{"compound": "Cs2SrZn2Se4", "space_group": "C2/m", "system": "(010) surface, 4.2 Å film", "method": "MS0", "electron affinity [eV]": 2.1}
{"compound": "Hg2Zn2SeTe3", "space_group": "P3m1", "system": "(11-20) surface, 8.7 Å film", "method": "HSEsol", "electron affinity [eV]": 4.0}
{"compound": "ordered Cd₀.₄Zn₀.₆S₀.₆Se₀.₄", "space_group": "#44", "system": "(100) surface, 6.0 Å thick", "method": "HSEsol+SOC", "electron affinity [eV]": 3.7}
{"compound": "Bi2 S4 Sb4 Te5", "system": "Sn on the Bi site (SnBi) (next to 2 S and 4 Te) in a sheet, substitution level 1/4", "method": "HISS", "remark": "doubtful", "electron affinity [eV]": 5.2}